According to HSE06@PBE, a sheet of WMoSeS2Te (remark: doubtful) has an electron affinity of 4.13 eV.

At the PET-OMat-S (machine-learned potential) level, zinc-blende ZnSe(110) surface (11.9 Å film) shows a surface energy of 0.31 J/m2. As measured, it has a surface energy of 0.6 J/m² ((110) face, fracture energy, fracture experiments).